Computed values

Calculations on C3Ca3Se (P1, no. 1) (at 300 K) with r2SCAN yield a phonon thermal conductivity along the a axis of 3.0 W/m·K, a lattice thermal conductivity along [010] of 2.8 W/m·K and a c-axis lattice thermal conductivity of 3.1 W/m·K. Calculations on half-Heusler AuSnY (at 300 K) with r2SCAN yield a lattice thermal conductivity of 5.7 W/m·K, a lattice thermal conductivity without isotope scattering of 5.7 W/m·K, a lattice thermal conductivity at a grain size of 100 nm of 2.9 W/m·K, a phonon thermal diffusivity D_ph of 3.6 mm²/s, a volumetric heat capacity at constant volume of 1.60 MJ/(m³ K) and a heat-capacity-weighted anharmonic phonon linewidth as a percentage of frequency of 0.97. With r2SCAN, we obtain for Cr2S4V (Cm, no. 8) (at 600 K) a phonon thermal conductivity along the a axis of 4.6 W/m·K, a lattice thermal conductivity along [010] of 5.9 W/m·K and a c-axis lattice thermal conductivity of 4.8 W/m·K. With r2SCAN, we obtain for F6IrRu (R-3, no. 148) (at 600 K) a phonon thermal conductivity along the a axis of 7.2 W/m·K, a lattice thermal conductivity along [010] of 7.2 W/m·K and a c-axis lattice thermal conductivity of 10 W/m·K. Calculations on Ca5N2S2 (C2/m, no. 12) (at 600 K) with r2SCAN yield a phonon thermal conductivity along the a axis of 2.1 W/m·K, a lattice thermal conductivity along [010] of 2.4 W/m·K and a c-axis lattice thermal conductivity of 1.9 W/m·K. With r2SCAN, we obtain for Ba3HfSn2O9 (P-3m1) (at 300 K) a phonon thermal conductivity along the a axis of 7.3 W/m·K, a lattice thermal conductivity along [010] of 7.3 W/m·K and a c-axis lattice thermal conductivity of 7.0 W/m·K. With r2SCAN+rVV10, we obtain for Ni3P2Se8 (P-3m1, no. 164) (at 600 K) a lattice thermal conductivity of 0.90 W/m·K, a lattice thermal conductivity without isotope scattering of 0.91 W/m·K, a lattice thermal conductivity at a grain size of 100 nm of 0.74 W/m·K, a phonon thermal diffusivity D_ph of 0.53 mm²/s, a volumetric heat capacity at constant volume of 1.71 MJ/(m³ K) and a heat-capacity-weighted anharmonic phonon linewidth as a percentage of frequency of 3.6. Calculations on α-Cl4Th (at 300 K) with r2SCAN+rVV10 yield a phonon thermal conductivity along the a axis of 1.5 W/m·K, a lattice thermal conductivity along [010] of 1.5 W/m·K and a c-axis lattice thermal conductivity of 2.8 W/m·K. Calculations on θ-Al2O3 (C2/m) (at 600 K) with r2SCAN yield a lattice thermal conductivity of 17 W/m·K, a lattice thermal conductivity without isotope scattering of 17 W/m·K, a lattice thermal conductivity at a grain size of 100 nm of 13 W/m·K, a phonon thermal diffusivity D_ph of 4.3 mm²/s, a volumetric heat capacity at constant volume of 3.88 MJ/(m³ K) and a heat-capacity-weighted anharmonic phonon linewidth as a percentage of frequency of 1.6. Calculations on Mg2P3Sr2 (C2/m, no. 12) (at 600 K) with r2SCAN yield a lattice thermal conductivity of 1.7 W/m·K, a lattice thermal conductivity without isotope scattering of 1.7 W/m·K, a lattice thermal conductivity at a grain size of 100 nm of 1.4 W/m·K, a phonon thermal diffusivity D_ph of 1.0 mm²/s, a volumetric heat capacity at constant volume of 1.68 MJ/(m³ K) and a heat-capacity-weighted anharmonic phonon linewidth as a percentage of frequency of 3.7. Calculations on Ba2Cu2F12Ni (P-1, no. 2) (at 600 K) with r2SCAN+U yield a lattice thermal conductivity of 1.2 W/m·K, a lattice thermal conductivity without isotope scattering of 1.2 W/m·K, a lattice thermal conductivity at a grain size of 100 nm of 1.1 W/m·K, a phonon thermal diffusivity D_ph of 0.38 mm²/s, a volumetric heat capacity at constant volume of 3.02 MJ/(m³ K) and a heat-capacity-weighted anharmonic phonon linewidth as a percentage of frequency of 6.7. Calculations on BaCuGdSe3 (Cmcm, no. 63) (at 300 K) with r2SCAN+rVV10 yield a phonon thermal conductivity along the a axis of 3.1 W/m·K, a lattice thermal conductivity along [010] of 1.4 W/m·K and a c-axis lattice thermal conductivity of 1.6 W/m·K.